First-principles data

compound & symmetry & case & method & remark & result \\
\hline
SnZrSe4 & - & sheet, biaxially strained in plane by +0.75% & GGA-PBE & - & strain energy per atom 0.996 meV/atom; mean in-plane 2D stress (positive = tensile) 0.511 N/m \\
Ti2SrBaO6 & P4/mmm, #123 & uniaxial strain ε = +2% along [110] & GGA-PBE & - & strain energy per atom 3.303 meV/atom; uniaxial normal stress (compression negative) 4.292 GPa \\
Ti3Sr2BaO9 & P-3m1, #164 & biaxially strained by +0.75% in the (0001) plane & GGA-PBEsol & - & strain energy per atom 1.432 meV/atom; mean in-plane stress σ∥ (positive = tensile) 2.785 GPa \\
Sr2GaMnO5F & Pmmm & +4.5% shear strain between [100] and [001] & PET-OMat-S (machine-learned potential) & not the ground state & strain energy per atom 7.484 meV/atom; τ_shear 4.407 GPa \\